DFT results

Compound & Space group & Case & Functional & Remark & Result & experiment \\
\hline
LaCoGe3 & I4mm & r2SCAN structure & r²SCAN + Boltzmann transport with a constant mean free path & this method missed its lab check; the bands' parts of the mean Hall coefficient nearly cancel, so unequal scattering could change even its sign & ordinary weak-field Hall coefficient at 295 K (negative if electron-like) (field along a) 0.561 ×10⁻¹⁰ m³/C; ordinary weak-field Hall coefficient at 295 K (negative if electron-like) (field along c) 1.71 ×10⁻¹⁰ m³/C; ordinary weak-field Hall coefficient at 295 K (negative if electron-like) (averaged over directions) 0.945 ×10⁻¹⁰ m³/C & - \\
Mo solute at the Σ9(114)[1$\bar{1}$0] STGB in bcc W & - & 1 solute atom per 0.85 nm² & r2SCAN meta-GGA & only its sign was checked against measurements & Rice-Wang change in the work of separation per solute atom (negative if embrittling) (solute at its most stable site on either fracture surface) -0.33 eV; change in the work of separation per area (solute at its most stable site on either fracture surface) -0.06 J/m² & - \\
GaAs & - & gallium-site nickel (NiGa), spin-polarized, total moment 3 μB at charge state 0 and 2 μB at charge state -1 & HSE06 hybrid DFT & - & transition level above valence band (0/-1) 0.11 eV; transition level below conduction band (0/-1) 1.24 eV & GaAs (F-43m): defect level above the valence band 0.345 eV (for Ni, deep acceptor, electroluminescence), defect level above the valence band 0.2 eV (for Ni, acceptor, neutral to singly ionized, substitutional metal site) \\
gaseous Sn(O)H & - & name: hydridooxotin & ωB97M-V//ωB97X-D3(BJ) & spin-contaminated & Sn 5p share of the orbital emptied by vertical ionization 39 %; Sn 5s share of the orbital emptied by vertical ionization 26 %; H 1s share of the orbital emptied by vertical ionization 24 %; O 2p share of the orbital emptied by vertical ionization 9 %; root-mean-square radius of the orbital emptied by vertical ionization 1.8 Å & - \\
(CH$_{3}$)$_{3}$CNH$_{2}$* → (CH$_{3}$)$_{3}$CNH* + H* on the Si-terminated Mo$_{3}$Si(110) surface & - & - & RPBE//rev-vdW-DF2 & not checked against measurements & reaction energy (each species adsorbed separately) 0.28 eV & - \\
reaction MoCp(CO)2(NO)* → MoCp(CO)2* + NO* on Mo(110) & - & - & r²SCAN+rVV10//rev-vdW-DF2 & the same calculation in rev-vdW-DF2 missed its lab check; an earlier saddle may be higher; it probably has a faster way to split & activation barrier from the adsorbed reactant 0.51 eV; energy of the transition state relative to the gas-phase reactant -6.26 eV & - \\
amorphous Al2O3 with 7.2 OH per nm² & - & reaction O-H* + AlMe2(OiPr) → O-AlMe2* + iPrOH (AlMe2(OiPr) = isopropoxodimethylaluminium) at a full inhibitor layer of acetic acid (bound by AcOH + OH* → C2H3O2* + H2O; 5.4 per nm²), less one molecule per cell,, 1.11 nm² cell & ωB97M-V//r²SCAN+rVV10 & not checked against measurements; one patch of a glass that a learned potential made; the reference layer relaxed to a lower form; the slab has a lower form & transition-state energy (relative to the separated reactants) -0.03 eV; activation barrier (from the adsorbed state) 1.69 eV; shift of the transition-state energy by the inhibitor (inhibited less uninhibited surface, each at its best site) 2.29 eV; reaction energy (from the separated reactants to the adsorbed products) -0.94 eV; reaction energy (from the separated reactants to the separated products) -0.63 eV & - \\
[Ta(SO$_{4}$)(OH)$_{3}$(H$_{2}$O)$_{2}$] dissolved in water & - & distorted octahedral, singlet, ligand bound by 1 sulfuryl O; ligand, in any protonation state: sulfate & ωB97M-V/SMD//B3LYP-D4 with no outer waters & - & HOMO energy -10.477 eV; LUMO energy (may be a diffuse state) 0.611 eV; continuum solvation energy -225.3 kJ/mol; dipole moment 18.19 D & - \\
CHCHCHCC adsorbate on the Ni/Si-terminated NiSi(111) facet & - & - & RPBE//rev-vdW-DF2 & the same calculation in rev-vdW-DF2 missed its lab check & formation energy (against CH4(g) and H2(g)) 7.57 eV & - \\
Si & - & substitutional oxygen (OSi), charge 0, C2v symmetry, atom: the defect's O, with 2 Si as neighbours & r2SCAN meta-GGA & - & on-site force constant (stiffest axis, with all other atoms held) 33.7 eV/Å²; on-site force constant (middle axis, with all other atoms held) 5.21 eV/Å²; on-site force constant (softest axis, with all other atoms held) 2.60 eV/Å² & - \\
adsorbed cyclopentadiene (C5H6) on Ir(111) & - & - & optB88-vdW//rev-vdW-DF2 & the same calculation in rev-vdW-DF2 missed its lab check & adsorption energy (negative if bound) -2.35 eV; formation energy (against CH4(g) and H2(g)) 3.62 eV & - \\
the second transition state in the aqueous cleavage of the In-N bond of In(OH)2(H2O)-NHIn(OH)2(H2O) (a cluster model of InN) by F⁻ & - & 3 further explicit waters, etchant at 1 mol/L, a path on which the metal first binds the new group; at this point: In-N breaks & B3LYP-D4/C-PCM & - & In-N distance (bond to the leaving group) 3.149 Å; magnitude of the imaginary frequency 107 cm-1 & - \\
C2H4 adsorbed on Ru(10-11) & - & - & detailed balance with unit sticking on rev-vdW-DF2 & this method missed its lab check on binding energies & log10 of the desorption rate constant in s⁻¹ (200 °C) -0.6; log10 of the desorption rate constant in s⁻¹ (300 °C) 2.4; log10 of the desorption rate constant in s⁻¹ (400 °C) 4.5 & - \\
isolated neutral K–Hg atom pair & - & lowest-energy electronic solution found, interaction potential in units of the bare nucleus–nucleus Coulomb energy & scalar-relativistic r²SCAN & not checked against measurements & screening function (0.3 Å apart) 0.120; screening function (0.35 Å apart) 0.0941; screening function (0.4 Å apart) 0.0744; screening function (0.45 Å apart) 0.0594; screening function (0.5 Å apart) 0.0480; screening function (0.6 Å apart) 0.0326 & - \\
HCl-treated bixbyite In$_{2}$O$_{3}$(111) (bare before treatment, 5.1 HCl/nm² adsorbed) & - & removal of one surface atom as H2O(g), 1.78 nm² surface cell & r²SCAN+rVV10 & not checked against measurements; a rebuilt layer, which a real surface needn't reach; an upper bound & removal energy (at the easiest site found, with any ligands taken from the surface) 0.97 eV & - \\
scandium-doped GaN, hexagonal BN-like polymorph with planarity enforced, 8.33% cation-site doping & - & no applied stress, one SQS realization with cell contents Ga$_{44}$Sc$_{4}$N$_{48}$ & r2SCAN meta-GGA & not checked against measurements & energy relative to the wurtzite phase 418.1 meV per formula unit & - \\
Si–C cleavage reaction SiF$_{3}$–CH$_{3}$ + F⁻ + NH$_{4}$⁺ in water (cluster model of low-k OSG) & - & explicit solvation by 3 extra waters, 1 molar etchant in preassociated form, associative channel & ωB97M-V/C-PCM//B3LYP-D4 & this method missed its lab check & Gibbs energy of the reactant complex relative to the separated reactants (25 °C) 30.1 kJ/mol; Gibbs energy of the first transition state relative to the separated reactants (Si-F forms, 25 °C) 32.7 kJ/mol; Gibbs energy of the first intermediate relative to the separated reactants (adduct, 25 °C) -4.0 kJ/mol; Gibbs energy of the second transition state relative to the separated reactants (Si-O forms, 25 °C) 23.9 kJ/mol; Gibbs energy of the second intermediate relative to the separated reactants (adduct, 25 °C) 24.7 kJ/mol; Gibbs energy of the third transition state relative to the separated reactants (Si-C breaks and H transfer, 25 °C) 123.3 kJ/mol & - \\
HfO$_{2}$ in the polar orthorhombic phase (space group Pca2_1, No. 29) with uncompensated V_O on 4.69% of O sites & - & polarization flipped uniformly in a stress-free Hf$_{32}$O$_{61}$ cell, polar layers and nonpolar spacers trading roles & r²SCAN+rVV10 & this method missed its lab check; real films switch at far lower fields & intrinsic coercive field from the path's steepest slope (forward) 18.7 MV/cm; intrinsic coercive field from the path's steepest slope (backward) 12.8 MV/cm & - \\
InP & F$\bar{4}$3m & hydrostatic tensile loading & r2SCAN meta-GGA & - & strain energy (at 0.8% mean linear strain) 3.2 meV/atom; strain energy (at 2% mean linear strain) 18.6 meV/atom; strain energy (at 4% mean linear strain) 68.9 meV/atom; strain energy (at 6% mean linear strain) 144.4 meV/atom; strain energy (at 8% mean linear strain) 239.3 meV/atom; strain energy (at 10% mean linear strain) 348.9 meV/atom & - \\
amorphous In-Ga-Zn-O (In:Ga:Zn = 2:1:1) & - & O atom (bonded to 3 In and 1 Zn at 1.97 to 2.37 Å), non-defective cell, melt-quench realization 3 & r²SCAN with semicore states & such values missed their lab check; a learned potential made the glass & quadrupole coupling C_Q of ¹⁷O 2.42 MHz & - \\
amorphous In-Ga-Zn-O (In:Ga:Zn = 1:3:6) & - & In atom (with a share of the trapped electrons; neighbours O at 2.12, 2.19, 2.27 and 2.44 Å; nearest metal Zn at 3.04 Å; 2.59 Å from the defect) at interstitial H (charge -1; as a hydroxyl; nearest metals Zn at 2.5 Å, Ga at 2.5 Å, In at 2.6 Å, Zn at 2.6 Å and Zn at 2.9 Å) & LAK ΔSCF on r²SCAN geometries & not checked against measurements; a learned potential made the glass; metals trap two of the electrons, and in HSE06 such forms are almost never as stable as charge +1; includes a lasting rearrangement of the glass; without the cell's charged background, about 0.2 eV higher per unit of positive charge & core-level In 3d binding-energy shift (relative to its element's mean in the defect-free film) -0.50 eV & - \\
Al$_{0.67}$Sc$_{0.33}$N, layered hexagonal, buckling suppressed by constraint, Ti dopant on 6.25% and compensating V$_{cation}$ on 2.08% of cation sites & - & no applied stress, one SQS realization with cell contents Al$_{28}$Sc$_{16}$Ti$_{3}$N$_{48}$ & r²SCAN+rVV10 & - & mean Bader charge of Al 2.51 e; mean Bader charge of Sc 1.88 e; mean Bader charge of Ti 2.05 e; mean Bader charge of N -2.22 e & - \\
the gas-phase reaction Rh(EtCp)(C2H4)2 → Rh(EtCp)(C2H4) + C2H4 & - & - & a collision-limit estimate on ωB97M(2)//PBE0-D3(BJ) & not checked against measurements & log10 of an upper bound on the high-pressure rate constant in s⁻¹ (200 °C) -0.8; log10 of an upper bound on the high-pressure rate constant in s⁻¹ (300 °C) 2.6; log10 of an upper bound on the high-pressure rate constant in s⁻¹ (400 °C) 4.9 & - \\
hydroxylated m-HfO$_{2}$($\bar{1}$11) (2.3 terminal OH and 2.3 μ-OH per nm²) & - & band of the skeletal bend at Hf bonded to F and six O (mixed with the skeletal bend at W bonded to five F and two O; Hf-O stretch of OH bonded to two Hf; the 3rd highest in wavenumber of 4 such; 2 modes per cell) at the reacting site after the step O-H* + WF6 → O-WF5* + HF, cell area 1.3 nm² & r²SCAN+rVV10 & not checked against measurements; the product may have lower forms; less sure, as it couples to atoms that were held & infrared intensity (per cell, field normal to the surface) 31 km/mol & - \\